Calculated properties

DFT-r2SCAN run on NbVNi in R-3m finished: calculated energy gap = 0.00 eV
DFT-HSE06 run on K2NiF4-type Sr2HfO4 finished: calculated energy gap = 5.28 eV
DFT-HSE06 run on Rb2NiI6 in Fm-3m finished: calculated energy gap = 0.00 eV
r2SCAN+rVV10 run on BaAg2C3S2 in R-3m finished: calculated energy gap = 0.00 eV
DFT-HSE06 run on strontium iodide in Fm-3m finished: calculated energy gap = 4.01 eV
DFT-HSE06 run on RbBaAlF6 in F-43m finished: calculated energy gap = 10.10 eV
DFT-r2SCAN run on NaTa2NbO6 in Immm, no spin finished: calculated energy gap = 0.00 eV
DFT-HSE06 run on Li5AgS3 in Imm2 finished: calculated energy gap = 3.67 eV
DFT-HSE06 run on BaAlSiH in P3m1 finished: calculated energy gap = 1.20 eV
DFT-r2SCAN run on Li3CuS2 in Ibam finished: calculated energy gap = 2.56 eV
DFT-HSE06 run on Na4SrSI4 in P4/nmm finished: calculated energy gap = 3.95 eV
DFT-HSE06 run on BaBeGe2Te6 in P1 finished: calculated energy gap = 1.35 eV